DFT results

Crystal  Case  Functional  Remark  Bader charge of the reacting H atom at the transition state [e]  Bader charge of the reacting Hf atom at the transition state [e]
amorphous Si3N4, surface groups: 4.3 NH2/nm² + 4.3 NH/nm²  reaction [C4H10N]H* + Hf(NMe2)4 → [C4H10N]Hf(NMe2)3* + HNMe2 (Hf(NMe2)4 = tetrakis(dimethylamido)hafnium) at a full inhibitor layer of butylamine (bound by BuNH2 → C4H11N*; 1.7 per nm²), less one molecule per cell,, surface cell area 1.16 nm²  r²SCAN+rVV10  one patch of a glass that a learned potential made; the slab has a lower form  0.49  2.39